crystal, case, method, remark, closest approach of the molecule's H to any surface Ru atom [Å], maximum H–H bond elongation in the adsorbed molecule relative to the free molecule [%], adsorbate net charge from Bader analysis [e]
bare Ru(0001), "H2 adsorbed on a full inhibitor layer of butanal (bound by butanal → C4H7O* + ½ H2; 3.8 per nm²), 1.57 nm² cell", r2SCAN+rVV10, includes a rearrangement of the surface; the adsorbed molecule has a nearly broken bond, 1.71, 22, -0.04